c-BN:O (F-43m) with O_N on 1.56% of N sites, 1.3×10²¹ cm⁻³, neutral dopant in a -43m configuration, repeated periodically, cell clamped at the dopant-free r2SCAN lattice
functional: DFT-r2SCAN
remark: not checked against measurements
average O nearest-neighbor distance: 1.659 Å
off-site displacement of the oxygen atom: 0.00 Å
average nearest-neighbor distance of the replaced atom in the undoped crystal: 1.563 Å